PBEsol ΔSCF on HSE06 geometries gives an added As atom (bonded to 1 O at 1.80 Å and 2 N at 1.81 to 2.04 Å; 0.4 Å into the amorphous Si3N4 from the interface) at a Si dangling bond (backed by two N and one O) with As in place of the Si (charge 0; 0.4 Å into the amorphous Si3N4 from the interface) in a stack of SiO₂ film on Si₃N₄ (remark: atoms' shifts narrowly missed their lab check; one small model of the interface) a difference of the As 3d binding energy from that of gaseous AsH3 (the solid's counted from the valence band maximum of amorphous Si3N4, and the gas's from the vacuum level) of -5.93 eV.